Within SevenNet-0 (machine-learned potential), Li3CuF6 [R3] is found to have a minimum optical phonon frequency ω_min at the Γ point (imaginary modes negative) of 129.0 1/cm.
Within MACE-MPA-0 (machine-learned potential), Ta5Ni [No. 123] is found to have a minimum optical phonon frequency ω_min at the Γ point (imaginary modes negative) of 53.48 1/cm.
Within SevenNet-0 (machine-learned potential), V2NbCu3 [P4/mmm] is found to have a minimum optical phonon frequency ω_min at the Γ point (imaginary modes negative) of 87.98 1/cm.
Within SevenNet-0 (machine-learned potential), TaAl2O4 [No. 74] is found to have a minimum optical phonon frequency ω_min at the Γ point (imaginary modes negative) of -35.40 1/cm.
Within PET-OMAD-S (machine-learned potential), Nb2W3 [No. 166] is found to have a minimum optical phonon frequency ω_min at the Γ point (imaginary modes negative) of 146.6 1/cm.
Ni4CuIn [No. 216] was studied in MACE-MPA-0 (machine-learned potential), where its minimum optical phonon frequency ω_min at the Γ point (imaginary modes negative) equals 60.22 1/cm.
Within GGA-PBEsol, FePd7 [No. 225] is found to have a minimum optical phonon frequency ω_min at the Γ point (imaginary modes negative) of 72.44 1/cm.
rhombohedral S [No. 148] (at 1 GPa) was studied in r2SCAN+D3(BJ), where its minimum optical phonon frequency ω_min at the Γ point (imaginary modes negative) equals 105.4 1/cm.